First-principles data

DFT-r2SCAN gives CdMg₂CaTe₃Se (Immm) (remark: doubtful) a hole mass (harmonic mean over directions) of 0.931 m_e. optB88-vdW predicts that a Sc dopant on a Ti site (Sc_Ti) in TiCa₄N₄ (P1̄) (1 out of 4) (remark: doubtful: the moment doesn't fit the electron count, so bands are partly filled on this k-mesh) has a calculated widest gap near the Fermi level of 1.515 eV and a calculated gap between filled and empty levels of 0.000 eV.